[r²SCAN+rVV10] C5H5N3O (P21/c, no. 14): formation enthalpy = -0.17 eV atom⁻¹
[r2SCAN] LaCm3(PO4)4 (Cm, no. 8): formation enthalpy = -3.17 eV atom⁻¹